{"formula": "GaSe2", "sg": "P-1", "xc": "r2SCAN+rVV10", "bulk modulus B [GPa]": 23}
{"formula": "SrPt(PO4)2", "sg": "C2/m", "xc": "r2SCAN+rVV10", "bulk modulus B [GPa]": 83}
{"formula": "PHSF2", "sg": "P2_1/c, no. 14", "xc": "r2SCAN+rVV10", "bulk modulus B [GPa]": 10}
{"formula": "NaIrGe", "sg": "Pnma, no. 62", "xc": "r²SCAN", "bulk modulus B [GPa]": 112}
{"formula": "Ca16Mg7ReBi16", "sg": "P1, no. 1", "xc": "r2SCAN+rVV10", "bulk modulus B [GPa]": 33}
{"formula": "Hf4AgZn", "sg": "P4/mmm, no. 123", "xc": "r²SCAN", "bulk modulus B [GPa]": 119}
{"formula": "Ba5Mg4Au4", "sg": "C2/m", "xc": "r²SCAN", "bulk modulus B [GPa]": 20}
{"formula": "Mg8AlSb7F40", "sg": "P1, no. 1", "xc": "r²SCAN", "bulk modulus B [GPa]": 47}
{"formula": "TbFe4B", "sg": "P6/mmm, no. 191", "xc": "r²SCAN", "bulk modulus B [GPa]": 151}
{"formula": "NaCHN4·H2O", "sg": "Pmma, no. 51", "xc": "r2SCAN+rVV10", "bulk modulus B [GPa]": 30}
{"formula": "ullmannite-type PdSbS", "sg": "P2_13, no. 198", "xc": "r²SCAN", "bulk modulus B [GPa]": 95}
{"formula": "Sr15BiGe16O48", "sg": "I4mm", "xc": "r²SCAN", "bulk modulus B [GPa]": 185}